DFT results

r2SCAN predicts that ScAgGe2 (P4/mmm) has a volume-specific absorption cross-section σ_abs/V of a small sphere in H₂O (400–700 nm) of 14 μm²/μm³ and a volume-specific absorption cross-section σ_abs/V of a small sphere in H₂O (700–1350 nm) of 4.3 μm²/μm³.